1. ZnSiN2 (space group R3m, #160), (11-20)-oriented surface, 7.7 Å thick film: PBE calculated E_gap 1.19 eV
2. CdHg3Te4 (space group Pmm2, #25), aluminum on the mercury site (site 1 of 4), 1 of 12 replaced: r2SCAN (remark: doubtful) substitution energy -0.33 eV
3. BeCdSeTe (space group P3m1, #156): r2SCAN lattice parameter a 4.143 Å, c lattice constant 6.902 Å
4. β-HfNBr, ultrathin sheet, 3-layer slab: HSEsol calculated E_gap 2.80 eV
5. In3GaPSb3 (space group Amm2, #38), neutral phosphorus vacancy, 32-atom host supercell, chemical potentials taken from the elemental phases: r2SCAN E_f 2.51 eV
6. W4GeSi7 (space group Amm2), neutral Si vacancy (site 5 of 5), 24-atom cell: PBE electronic density of states near the Fermi level (within about 0.4 eV) 0.327 states/eV per atom
7. orthorhombic BaCl2 (space group Pnma), (010) surface, 7.0 Å film: PBEsol calculated E_gap 5.17 eV
8. MoSeTe (space group Pmn2_1, #31): PET-MAD-S 1.6+D3(BJ) (machine-learned potential) GH 16.84 GPa, modulus of elasticity (Hill average) 43.34 GPa, Hill-averaged Poisson ratio 0.287
9. CsInI2 (space group P-3m1, #164): PET-OMAD-S (machine-learned potential) bulk modulus K 13 GPa
10. AgCu2Sn (space group Pmm2, #25), zinc on the tin site (site 2 of 2), 25% Zn substitution: LAK electronic density of states near the Fermi level (within about 0.4 eV) 0.262 states/eV per atom
11. TiNi2AuZn2 (space group P4mm, #99): PBE electronic density of states near the Fermi level (within about 0.2 eV) 0.760 states/eV per atom, C11 140.5 GPa, C12 146.6 GPa, C13 126.6 GPa, C33 169.9 GPa, C44 71.76 GPa
12. LiMg2 (space group R32, #155), (10-10)-oriented surface, 7.9 Å thick film: PBE work function 3.45 eV
13. ilmenite-type MnGeO3 (space group R-3), neutral Ge vacancy, 40-atom cell: PBEsol total spin magnetic moment of the cell 2 μB, largest single-site spin moment (m_max) 4.375 μB
14. GeSi2N4 (space group Imma, #74), neutral germanium vacancy, 28-atom simulation cell: PBEsol (remark: doubtful: the moment doesn't fit the electron count, so bands are partly filled on this k-mesh) total spin magnetic moment of the cell 0.810 μB, largest single-site spin moment (m_max) 0.157 μB
15. NiFe (space group C2, #5), (1 0 0)-oriented surface, 6.0 Å thick film: PBEsol electronic density of states near the Fermi level (within about 0.2 eV) 0.989 states/eV per atom, largest single-site spin moment (m_max) 2.790 μB
16. Li2AgIn2 (space group R3m, #160): r2SCAN electronic density of states near the Fermi level (within about 0.4 eV) 0.202 states/eV per atom
17. TiNbO4 (space group Pnc2, #30), (0 1 0)-oriented surface, 4.7 Å thick film: PBEsol net magnetic moment μ 0.00 μ_B/atom
18. MoNbS2Se2 (space group P3m1, #156), neutral sulfur vacancy (next to 3 Mo), 24-atom host supercell, chemical potentials taken from the elemental phases: PBEsol+D3(BJ)-ATM+SOC (remark: doubtful: it includes the strain energy of another functional's geometry) E_f 3.93 eV
19. GaAlS3 (space group C2/m, #12), (0 0 1)-oriented surface, 20.6 Å thick film: PBE VBM depth below vacuum 6.51 eV
20. HfZr2W3N6 (space group P3, #143): r2SCAN density 11.82 g cm⁻³, average nearest-neighbor distance 2.098 Å, lattice parameter a 5.257 Å, c lattice constant 5.849 Å, average distance from Hf to its 3 nearest neighbors 2.200 Å, average distance from Zr to its 3 nearest neighbors 2.176 Å
21. In2Ga3AlAsP5 (space group Cm, #8): GFN1-xTB (tight binding) bulk modulus K 70 GPa
22. WMoS3O, ultrathin sheet: TPSS (remark: doubtful) VBM depth below vacuum 5.87 eV
23. InAlSbAs (space group P3m1, #156): r2SCAN+D3(BJ) bulk modulus K 59 GPa
24. Na6AuCuO4 (space group Cmmm, #65), neutral copper vacancy, 48-atom simulation cell: PBE total spin magnetic moment of the cell 1 μB, largest single-site spin moment (m_max) 0.293 μB